SrIn2I4 (C2/m) was studied in mTASK, where its direction-averaged hole mass m$_{h}$ (harmonic mean) equals 1.045 m_e.